Calculated properties

At the PET-OMat-S (machine-learned potential) level, HfN6WZr4 (C2/m, No. 12) shows a shear modulus (Hill average) of 72.13 GPa, a Young's modulus (Hill average) of 186.3 GPa, a Poisson's ratio (Hill average) of 0.292, a longitudinal speed of sound in a polycrystal of 5.441 km/s, a transverse speed of sound in a polycrystal of 2.951 km/s and an elastic Debye temperature of 411.2 K.
At the MACE-MPA-0 (machine-learned potential) level, SrVB4 (P6/mmm) shows a shear modulus (Hill average) of 151.4 GPa, a Young's modulus (Hill average) of 363.0 GPa, an elastic constant C11 of 419.0 GPa, an elastic constant C12 of 96.07 GPa, an elastic constant C13 of 101.9 GPa and an elastic constant C33 of 374.8 GPa.
According to PET-OMat-S (machine-learned potential), Co2Mo3NiSi3 (P3m1, No. 156) has a shear modulus (Hill average) of 40.18 GPa, a Young's modulus (Hill average) of 112.1 GPa, an elastic constant C11 of 212.5 GPa, an elastic constant C12 of 157.8 GPa, an elastic constant C13 of 155.8 GPa and an elastic constant C33 of 252.1 GPa.
According to MACE-MPA-0 (machine-learned potential), AlPt6Zr (P4/mmm, No. 123) has a shear modulus (Hill average) of 87.17 GPa, a Young's modulus (Hill average) of 232.8 GPa, an elastic constant C11 of 321.2 GPa, an elastic constant C12 of 193.5 GPa, an elastic constant C13 of 192.1 GPa and an elastic constant C33 of 319.4 GPa.
According to vdW-DF-cx, HgKN3O6 (R3, No. 146) has a shear modulus (Hill average) of 10.52 GPa, a Young's modulus (Hill average) of 28.33 GPa, an elastic constant C11 of 47.01 GPa, an elastic constant C12 of 25.21 GPa and an elastic constant C13 of 24.77 GPa.
At the SevenNet-0 (machine-learned potential) level, FeNiPdPt (P2/m, No. 10) shows a shear modulus (Hill average) of 48.21 GPa, a Young's modulus (Hill average) of 130.4 GPa, a Poisson's ratio (Hill average) of 0.352, a longitudinal speed of sound in a polycrystal of 4.077 km/s, a transverse speed of sound in a polycrystal of 1.946 km/s and an elastic Debye temperature of 273.2 K.
According to hybrid DFT (HSE06), CrFeP2Sr (I-4m2, No. 119) (remark: doubtful) has a shear modulus (Hill average) of 41.23 GPa, a Young's modulus (Hill average) of 94.78 GPa, an elastic constant C11 of 104.5 GPa, an elastic constant C12 of -12.73 GPa, an elastic constant C13 of 33.42 GPa and an elastic constant C33 of 99.16 GPa.
At the CHGNet 0.3.0 (machine-learned potential) level, NiGaSi2O6 (R3) shows a shear modulus (Hill average) of 99.72 GPa, a Young's modulus (Hill average) of 259.4 GPa, an elastic constant C11 of 395.7 GPa, an elastic constant C12 of 192.6 GPa, an elastic constant C13 of 128.8 GPa and an elastic constant C33 of 300.2 GPa.
At the MACE-MPA-0 (machine-learned potential) level, Y4SeTe2 (R-3m) shows a shear modulus (Hill average) of 29.56 GPa, a Young's modulus (Hill average) of 74.88 GPa, an elastic constant C11 of 90.04 GPa, an elastic constant C12 of 22.09 GPa, an elastic constant C13 of 43.07 GPa and an elastic constant C33 of 87.69 GPa.
At the rev-vdW-DF2 level, Ir7Sn (Fm-3m, No. 225) shows a shear modulus (Hill average) of 173.4 GPa, a Young's modulus (Hill average) of 439.0 GPa, an elastic constant C11 of 496.4 GPa, an elastic constant C12 of 220.3 GPa, a Poisson's ratio (Hill average) of 0.266 and a longitudinal speed of sound in a polycrystal of 5.176 km/s.
According to PET-OMat-S (machine-learned potential), Hg2MgS2Se (Cmc2_1, No. 36) has a shear modulus (Hill average) of 16.23 GPa, a Young's modulus (Hill average) of 43.74 GPa, a Poisson's ratio (Hill average) of 0.348, a longitudinal speed of sound in a polycrystal of 3.442 km/s, a transverse speed of sound in a polycrystal of 1.664 km/s and an elastic Debye temperature of 185.9 K.
According to PET-OMat-S (machine-learned potential), Co3Cu3C2 (R32) has a shear modulus (Hill average) of 61.72 GPa, a Young's modulus (Hill average) of 165.8 GPa, an elastic constant C11 of 257.6 GPa, an elastic constant C12 of 138.0 GPa, an elastic constant C13 of 136.7 GPa and an elastic constant C33 of 247.1 GPa.